Calculated properties

According to r2SCAN+rVV10, Mo1 S1 Te1 in P6$_3$mc has an electron effective mass of 0.62 m_0.
According to r2SCAN, Ge4 Ni5 Sr2 in Fmmm has a 3d orbital population per Ni atom (occupied states) of 8.9, a barycentre of the filled part of the Ni 3d band referenced to the Fermi energy of -2.05 eV, a 4s orbital population per Ge atom (occupied states) of 1.6, a barycentre of the filled part of the Ge 4s band referenced to the Fermi energy of -9.16 eV, a 4p orbital population per Ge atom (occupied states) of 3.2 and a barycentre of the filled part of the Ge 4p band referenced to the Fermi energy of -3.49 eV.
According to r2SCAN, Pd3 Pt2 Y1 in R$\bar{3}$m has a nearest-neighbour Pd–Pd distance of 2.78 Å, a nearest-neighbour Pt–Pt distance of 2.83 Å and a distance between the nearest yttrium and palladium atoms of 2.83 Å.
According to r2SCAN+rVV10, Ca2 In1 La1 N1 in P4/mmm has a Re ε$_r$ at 633 nm wavelength of 7.8 and an imaginary relative permittivity (2nk) at 633 nm of 8.6.
According to r2SCAN, B2 Ba1 Ir2 in I4/mmm has an average atomic basin volume of barium from Bader analysis of 26.3 Å^3, an average atomic basin volume of iridium from Bader analysis of 19.7 Å^3 and an average atomic basin volume of boron from Bader analysis of 11.6 Å^3.
According to r2SCAN, Ag1 Ir1 Zn2 in P4/mmm has a ρλ along the worst axis of 12.4 ×10⁻¹⁶ Ω m².
At the r2SCAN shifted to the HSE06 gap level, K2 O3 S1 in P$\bar{3}$m1 shows a photon energy hν at the 1 per micron onset of direct absorption of 6.56 eV, a calculated E$_{onset}$ − E$_g$ of 0.19 eV, a photon energy hν at the 10 per micron onset of direct absorption of 6.59 eV, an α at 589 nm (direct transitions only) of 0.00 per μm and a limiting efficiency of a 0.5-micrometre-thick solar cell based on the direct absorption spectrum of 0.0 %.
At the r2SCAN+rVV10 level, Np3 Rb3 S8 Ti1 in R$\bar{3}$m shows a total magnetic moment per atom of 0.00 μ_B/atom.
According to r2SCAN+rVV10, MgTlBi in Pnma has a principal component of the electric field gradient at the magnesium site of 0.22 ×10²¹ V/m², a Mg quadrupolar asymmetry parameter η$_Q$ of 0.56, a Mg NQCC (absolute value) of 1.06 MHz, a Mg NQR frequency ν$_{NQR}$ (highest line) of 0.300 MHz, a principal component of the electric field gradient at the thallium site of -2.10 ×10²¹ V/m² and a Tl quadrupolar asymmetry parameter η$_Q$ of 0.49.
According to r2SCAN, Cr1 La5 Pb3 in P$\bar{6}$2m has a nearest-neighbour Cr–Cr distance of 2.59 Å, a distance between the nearest lanthanum and chromium atoms of 3.18 Å, a nearest-neighbour La–La distance of 3.25 Å and a distance between the nearest lanthanum and lead atoms of 3.28 Å.
According to r2SCAN, YPtCu4 in F-43m has a reflectivity at 450 nm of 55 %, a reflectivity at 550 nm of 42 %, a reflectivity at 633 nm of 53 % and a reflectivity at 650 nm of 53 %.
At the r2SCAN level, Am2 Nb2 O7 in Cmc2$_1$ shows a mean Bader charge on americium atoms of 1.84 e, a mean Bader charge on niobium atoms of 2.71 e and a mean Bader charge on oxygen atoms of -1.30 e.
At the r2SCAN level, Ca1 Mg4 Si2 in P4$_2$/mnm (remark: metallic, and in good metals electrons carry most of the heat) shows a K/μ of 1.49, a speed of longitudinal sound waves of 6.86 km/s, a transverse speed of sound of 4.09 km/s, an average sound velocity of 4.52 km/s, a characteristic Debye temperature Θ of 484 K and a theoretical minimum κ$_L$ of 1.1 W/m-K.
At the r2SCAN level, Mg2ZrGa in P4/mmm shows a CIELAB lightness L* of 76, an a* value of 1, a b* coordinate in CIELAB colour space of 2 and a CIELAB chroma of 2.
At the r2SCAN level, BaCa2Ga2 in I4/mmm shows a Ca NQCC (absolute value) of 0.203 MHz, a Ca NQR frequency ν$_{NQR}$ (highest line) of 0.044 MHz, a principal component of the electric field gradient at the gallium site of -2.53 ×10²¹ V/m², a Ga quadrupolar asymmetry parameter η$_Q$ of 0.00, a Ga NQCC (absolute value) of 10.5 MHz and a Ga NQR frequency ν$_{NQR}$ (highest line) of 5.23 MHz.
According to r2SCAN+rVV10, Hf1 K3 Se8 Y3 in R$\bar{3}$m has an average atomic basin volume of potassium from Bader analysis of 21.7 Å^3, an average atomic basin volume of yttrium from Bader analysis of 15.1 Å^3, an average atomic basin volume of hafnium from Bader analysis of 13.5 Å^3 and an average atomic basin volume of selenium from Bader analysis of 38.5 Å^3.
At the r2SCAN level, Ca2Ga5Sn in Cmcm shows an interband imaginary permittivity ε″ at 3 eV of 18 and an interband imaginary permittivity ε″ at 5 eV of 5.7.
According to r2SCAN+U, O8 S2 V1 in P1 has a ρ of 2.82 g/cc.
At the r2SCAN level, Nb1 Ti2 in I4/mmm shows a mean local plus induced spin moment per Ti atom of 1.29 μB.
At the r2SCAN level, Ba2YO4 in I4/mmm shows an atomic volume of 18.4 Å3/atom.
At the r2SCAN+U level, Ba1 O16 Ti8 in C2/c shows a calculated band-gap energy of 0.63 eV.
At the r2SCAN+rVV10 level, Np1 Rb3 Se6 Sr2 in C2/m shows a maximum spin moment within an atomic sphere of 2.67 μB.
At the r2SCAN level, La6Ag2Al in Immm shows a nearest-neighbour Ag–Ag distance of 2.77 Å, a distance between the nearest lanthanum and silver atoms of 3.11 Å and a distance between the nearest lanthanum and aluminum atoms of 3.31 Å.
According to r2SCAN+rVV10, P1 Sn2 Te1 in R$\bar{3}$m has an electronic density of states at the Fermi level N(E$_F$) of 0.50 per eV per atom.
At the r2SCAN level, Be1 Si1 Zr1 in P6$_3$/mmc shows a CIELAB lightness L* of 77, an a* value of 0.00, a b* coordinate in CIELAB colour space of 3 and a CIELAB chroma of 3.
At the r2SCAN+rVV10 level, C$_{14}$H$_{20}$O$_2$ in P$\bar{1}$ shows an atomic volume of 8.2 Å3/atom.
At the HSE06 level, Ba1 Ge7 N10 in Pc shows a calculated minimum direct band gap of 3.92 eV and a calculated E$_{gap}$ with SO coupling of 3.83 eV.
At the HSE06 level, MgIn2N2 in R-3m shows a calculated minimum direct band gap of 1.12 eV and a calculated E$_{gap}$ with SO coupling of 1.05 eV.
At the r2SCAN level, Ba1 Ga1 Pd1 in Pbcm shows a CIELAB lightness L* of 81, an a* value of -1, a b* coordinate in CIELAB colour space of 8 and a CIELAB chroma of 8.
At the r2SCAN level, La2 Mg2 Ru1 in I4/mmm shows a bare conduction-electron plasma energy E$_p$ of 4.37 eV, a lowest unscreened intraband plasma energy over electric-field directions of 3.13 eV, a lowest plasmon energy of 10.92 eV, a quasi-static Q$_{LSPR}$ (−ε$_1$/ε$_2$) at 633 nm of 0.30, a fraction of incident sunlight absorbed by an opaque specimen of 36 % and a visible light transmission (VLT) through a 10 nm film of 22 %.
At the r2SCAN level, Mo6 Ti2 V1 in C2/m shows an unscreened plasma frequency of 4.71 eV, a root mean square (RMS) electron velocity on the Fermi surface of 4.20 ×10⁵ m/s, a bulk resistivity × electron mean free path of 10.5 ×10⁻¹⁶ Ω m², a minimum unscreened plasma frequency of 4.27 eV, a maximum Drude plasma frequency of 5.01 eV and a resistivity × MFP along the best axis of 9.18 ×10⁻¹⁶ Ω m².
According to r2SCAN, Cs2 Np1 O4 in I4/mmm has a formation energy relative to the convex hull of 0.0 meV per atom, an energy of cohesion of 5.14 eV/atom, a ρ of 6.58 g/cc and a formation energy with SOC of -2.733 eV/atom. Experimentally, Cs2 Np1 O4 (I4/mmm) has a formation enthalpy of -1788.1 kJ/mol (298.15 K).